ScNbSi2 [Pmn21], (100) surface, 5.5 Å film by MS2 (remark: doubtful: it includes the strain energy of another functional's geometry) → γ_surf 1.85 J m⁻²
C54 TiSi2 [Fddd], (001) surface plane, 8.5 Å film by GGA-PBEsol → DOS within ~0.2 eV of E_F 0.735 states/eV per atom
Ge1 Mg2 S8 Si1 Zn2 [C2/m], neutral S vacancy defect (Vac_S) (next to 1 Mg, 1 Si and 2 Zn), 28-atom cell by r2SCAN+SOC → calculated HOMO-LUMO gap 0.000 eV
demicheleite-(I) (BiSI), neutral Bi vacancy defect (Vac_Bi), 24-atom cell by LAK → net magnetic moment of the simulation cell (spin only) 1 μB, highest spin magnetic moment among all atomic sites 0.259 μB
As1 Ga1, Ge on the Ga site (Ge_Ga), 1 in 16 by WC → calculated HOMO-LUMO gap 0.000 eV
Ta5NbC3 [P1], neutral Nb-on-C antisite (next to 1 Nb and 5 Ta), 36-atom cell, from the pure elements by r²SCAN → formation energy E_f 9.53 eV
Pt1 S1 Se1 [P3m1], Sn on the Pt site (Sn_Pt), 1 in 9 by rev-vdW-DF2 → DOS within ~0.4 eV of E_F 0.153 states/eV per atom
MoFe2B4 [Immm], (001) surface, 12.5 Å film by r²SCAN (remark: doubtful: it includes the strain energy of another functional's geometry) → γ_surf 2.08 J m⁻²
S4 Se3 Sn2 Te1 W2 [P3m1] by GGA-PBEsol (remark: doubtful: it includes the strain energy of another functional's geometry) → energy of mixing ΔE_mix (reference states: SnWS2Se2 and SnWS2Te2, both in space group P3m1) 30.13 meV atom⁻¹
rock-salt TaC, O on the C site (O_C), 1 in 16 by GGA-PBE → lattice parameter a 4.482 Å, ⟨d⟩ from the doped site to its 6 NNs 2.391 Å, relative variation of the volume per atom 0.475 %
Mo1 O10 Ti1 V2 [P4mm] by GGA-PBE → isotropic shear modulus μ (Hill approximation) 26.60 GPa, isotropic Young's modulus in the Voigt–Reuss–Hill (VRH) scheme 66.15 GPa, elastic stiffness coefficient c11 175.4 GPa, elastic stiffness coefficient c12 43.62 GPa
3R-MoSe2, two-dimensional crystal, 4 layers by r2SCAN+D3(BJ) (remark: doubtful) → electron affinity (EA) 3.99 eV